Computed values

* dilanthanum triselenide (Pnma), H in an interstitial position (H_i): the study of a defect (r2SCAN, against HSE06's band edges) defect formation energy E_f (EF at midgap, most favorable chemical potentials) 1.11 eV